Simulation summary

PdMg4Ba in Pmma, neutral V_Ba defect, 24 atoms per supercell / optB88-vdW / mean density of states in a window of roughly ±0.4 eV centred on EF: 0.584 states/eV per atom
WNb2TaS8 in P-6m2 / OFR2 / mean density of states in a window of roughly ±0.4 eV centred on EF: 0.525 states/eV per atom